Simulation summary

formula  system  functional  remark  ω_harm [cm-1]
α-cristobalite SiO₂(101) surface with 4.9 single silanol groups per nm²  gain peak (mostly the antisymmetric C-H stretch of CH2 bonded to C and O) in the infrared difference spectrum (after less before, reacting groups only, field normal to the surface, 20 cm-1 line width) of the step O-HfCl3* + glycol → O-HfCl2(OCH2CH2OH)* + HCl (earlier: HfCl4 binds at O-H and loses Cl as HCl), 1.6 nm² cell  r2SCAN+rVV10  such values missed their lab check in r2SCAN+rVV10; the product may have lower forms  3052